Computed values

1. tetragonal NaBS2O8 (I-4, no. 82): G0W0 with spin-orbit coupling computed band gap 10.2 eV
2. trigonal K3AlAs2O6 (P-3m1, no. 164): hybrid DFT (HSE06) computed minimum vertical gap between the valence and conduction bands 4.93 eV
3. Fe6RhP (I4/mmm): DFT (r2SCAN) formation energy per atom -0.1 eV per atom
4. tetragonal CuAlTe2 (copper aluminum telluride) (P-4m2, no. 115): r2SCAN+rVV10 formation energy per atom -0.4 eV per atom
5. cubic CaPt (F-43m, no. 216): DFT-PBE computed minimum vertical gap between the valence and conduction bands 1.65 eV
6. orthorhombic NaMnF3 (sodium trifluoromanganate) (Fddd, no. 70): r2SCAN+U calculated density 3.05 g/cm3, energy relative to competing phases 50 meV atom⁻¹; vs measured: NaMnF3 (Pnma): density = 3.492 g/cm³ (X-ray density)
7. cubic Ti6OsAs (Pm-3, no. 200): DFT-PBE magnetization M 0.0 μB/atom
8. tetragonal LiAuF2 (P42/mcm, no. 132): DFT (r2SCAN) magnetization M 0.0 μB/atom